DFT results

Within DFT-r2SCAN, Al on W's site in amorphous W2N (mean over sites) (remark: not checked against measurements; a learned potential made the glass; sites were chosen for an easy hop of the host's atom) is found to have an energy gained on bringing a W vacancy from far away to a neighbouring site of -0.05 eV.
Within DFT-r2SCAN, Pd substituting for W in amorphous W50Si20N30 (mean over sites) (remark: not checked against measurements; a learned potential made the glass; only 1 site gave a value; sites were chosen for an easy hop of the host's atom) is found to have an energy gained on bringing a W vacancy from far away to a neighbouring site of 0.36 eV and a vacancy-hop activation energy relative to W self-diffusion (migration barrier difference minus binding energy) of -1.40 eV.